DFT results

gaseous AsMe2(NEt2)⁺, doublet, cation of: (diethylamino)dimethylarsine by ωB97X-D3(BJ) -> vibrational zero-point energy 5.861 eV
Ru on the Si site at the (114)[1-10] symmetric tilt grain boundary in C11b MoSi2, substitutional at the most compressed Si site, one solute per 0.81 nm² by r2SCAN (remark: not checked against measurements; may not be fully relaxed) -> segregation energy relative to a substitutional site in bulk MoSi2 (negative = favorable segregation) -1.55 eV
antimonselite (antimony triselenide), iridium on the antimony site (IrSb), Wyckoff position 4c, coordinated by 6 Se at an average distance of 2.95 Å by DD-RSH-CAM (remark: this charge state isn't settled) -> dNN(Ir–Se) at q = +4 2.43 Å, Ir displacement from the ideal lattice site, charge state +4 1.08 Å, dNN(Ir–Se) at q = +2 2.43 Å, Ir displacement from the ideal lattice site, charge state +2 1.14 Å, dNN(Ir–Se) at q = 0 2.43 Å, Ir displacement from the ideal lattice site, charge state 0 0.19 Å
interstitial H near the interface of GeO2 on Ge(111), 1.5 Å into the amorphous GeO2 from interface 1, bonded to 1 O at charge +1, bonded to 1 O at charge -1 by r2SCAN (remark: one site in one model; shallow levels aren't counted) -> stable charge state throughout the Ge band gap 1 e
amorphous gallium zinc oxide with an atomic Ga:Zn ratio of 1:2, O atom (bonded to 1 Ga and 2 Zn; 3.91 Å from the defect) at an O vacancy (charge 0; the missing O was bonded to 1 Ga and 3 Zn; nearest metals Ga at 1.4 Å, Zn at 2.0 Å, Zn at 2.4 Å, Zn at 2.5 Å and Ga at 3.4 Å) by r2SCAN (remark: not checked against measurements; a learned potential made the glass; includes a lasting rearrangement of the glass; with the core hole its sign may differ) -> initial-state chemical shift of the O 1s binding energy from its mean in the defect-free film -0.27 eV, O 1s binding energy shift in the initial-state approximation, relative to the same atom without the defect -0.23 eV
Si2Cl6 adsorbed on Ni-terminated δ-Ni2Si(100) (axes b < a < c) precovered with 3.8 CO per nm², 1.05 nm² cell by r2SCAN+rVV10//rev-vdW-DF2 (remark: the same calculation in rev-vdW-DF2 missed its lab check on clean surfaces; it binds differently on the clean surface) -> adsorption energy relative to that on the clean surface (positive = destabilized) 0.61 eV
N_i near the SiO2/Si3N4 interface, on the a-SiO2 side, 1.2 Å from interface 1, bonds: 1 N at charge +3, 3 Si at charge -3, Fermi level at the valence band maximum of a-Si3N4, chemical potential from N2 molecules by HISS (remark: one site in one model; the defect moves or rebonds away from this site; not checked against measurements) -> defect formation energy in charge state 0 2.74 eV
the gas-phase ligand exchange Rh(EtCp)(cod) + AlH3 → RhH(cod) + AlH2(EtCp), cod: 1,5-cyclooctadiene by transition-state theory with Eckart tunneling on ωB97M-V//ωB97X-D3(BJ) (remark: not checked against measurements; in ωB97M-V at 300 °C it's limited by the products' separation, so only an upper bound; one step's saddle wasn't found in DFT) -> log₁₀ reaction probability per collision (100 °C, high-pressure limit) -14.7, log₁₀ reaction probability per collision (200 °C, high-pressure limit) -11.0, log₁₀ reaction probability per collision (300 °C, high-pressure limit) -8.5, log₁₀ reaction probability per collision (400 °C, high-pressure limit) -6.9